First-principles data

- La6Al7 (space group R-3m), (10-11) surface, film thickness 9.9 Å: r2SCAN mean distance to the nearest neighbour 3.008 Å, distance between the film's outermost nuclei 9.338 Å, shortest distance between two atoms 2.790 Å
- Ca3NiIn3Ge2 (space group P-62m), (10-10) surface, film thickness 6.3 Å: r2SCAN density of states within about 0.2 eV of the Fermi level 0.849 states/eV per atom
- W5Mo3 (space group P4/mmm): HISS density of states within about 0.4 eV of the Fermi level 0.338 states/eV per atom
- Mg6Ir2Ag (space group P-3m1), (10-10) surface, film thickness 7.9 Å: TASK (remark: doubtful) density of states within about 0.2 eV of the Fermi level 0.380 states/eV per atom